First-principles data

Compound; Symmetry; Case; Functional; Surface energy γ [J m-2]
TaNbN2; Amm2; (100) surface, 4.4 Å film; GGA-PBE; 3.02